{"compound": "TiNbRh4", "space_group": "F-43m, cubic", "method": "MACE-MPA-0 (machine-learned potential)", "bulk modulus [GPa]": 213}
{"compound": "Rb4Ca3CdCl12", "space_group": "Im-3m", "system": "+0.75% uniaxial strain along [001]", "method": "HSE06@PBE", "calculated smallest direct gap [eV]": 6.181}
{"compound": "MgCdS2", "space_group": "P3m1, trigonal", "system": "under 4 GPa pressure", "method": "DFT (LDA)", "calculated smallest direct gap [eV]": 2.033}
{"compound": "CuZn5O6", "space_group": "P3m1, trigonal", "system": "+2.25% shear deformation between [11-20] and [0001]", "method": "SevenNet-0 (machine-learned potential)", "energy relative to the unstrained cell [meV/atom]": 0.576, "shear stress [GPa]": 0.667}
{"compound": "PI3", "space_group": "R-3, rhombohedral", "system": "ε_[1-100] = -0.5%, uniaxial", "method": "r2SCAN+D3(BJ)", "lattice constant a [Å]": 7.089, "lattice constant c [Å]": 21.70, "density [g/cm³]": 4.329, "mean distance to the nearest neighbour [Å]": 2.489, "shortest distance from P to its first shell of neighbours [Å]": 2.489, "longest distance from P to its first shell of neighbours [Å]": 2.490, "experiment": "unstrained PI3 (hexagonal, P63): density = 4.18 g/cm³ (X-ray density)"}
{"compound": "NbSiC2", "space_group": "P3m1, trigonal", "method": "PW91", "density of states within about 0.2 eV of the Fermi level [states/eV per atom]": 0.227}
{"compound": "GaAl2N3", "space_group": "Cm, monoclinic", "system": "ε_[100] = -1.2%, uniaxial", "method": "SevenNet-l3i5 (machine-learned potential)", "volume [Å³/atom]": 10.9}
{"compound": "PdAu", "space_group": "R-3m, rhombohedral", "system": "(10-10) biaxial strain, ε = +3.6%", "method": "DFT-PBEsol", "strain normal to the (10-10) plane [%]": -3.971}
{"compound": "GaInNSb", "space_group": "P3m1, trigonal", "method": "DFT (LDA)", "density of states within about 0.4 eV of the Fermi level [states/eV per atom]": 0.281}
{"compound": "TaSnSe4", "system": "free-standing 2D crystal", "method": "DFT-PBE", "density of states within about 0.2 eV of the Fermi level [states/eV per atom]": 0.441}
{"compound": "potarite (PdHg)", "space_group": "P4/mmm, tetragonal", "method": "revPBE", "calculated band gap [eV]": 0.00}
{"compound": "Pb3S2Se", "space_group": "P-3m1, trigonal", "method": "DFT-PBE", "remark": "doubtful", "hole mass (harmonic mean over directions) [m_e]": 0.131}